Formula	Symmetry	Case	Method	Remark	Result	measured
Sr3Ga3N5	P-1, No. 2	-	DFT-HSE06	-	calculated minimum direct band gap 2.55 eV; calculated energy gap including spin-orbit interaction 2.54 eV	-
PtAg2	P-3m1, No. 164	(01-12) facet	DFT-r2SCAN	-	WF 4.5 eV	-
2H-MoSe2	-	-	r²SCAN+rVV10	-	mass density 6.81 g cm⁻³; ΔE vs. competing phases -236 meV per atom; crystal binding energy relative to isolated atoms 4.56 eV per atom	density = 6.9 g/cm³ (2H), cohesive energy = 4.55 eV per atom (heats of formation)
perovskite TbRhO3	-	-	derived from DFT (r²SCAN)	4f levels left out	energy gap Eg of the r²SCAN calculation used as input to G₀W₀ 1.16 eV	-
wurtzite-stannite Cu2ZnSiS4	-	-	derived from DFT (r²SCAN)	-	energy gap Eg of the r²SCAN calculation used as input to G₀W₀ 1.73 eV	-
Ba5(BO3)3Cl	C222_1, No. 20	-	PBE0	-	mean atomic volume 17 Å³/atom	-
KSrP3O9	P-1, No. 2	-	r²SCAN+rVV10	-	total magnetic moment per atom 0.0 μB/atom	-
K2PbIn2O6	Cmcm, No. 63	-	DFT-HSE06	-	calculated minimum direct band gap 3.18 eV	-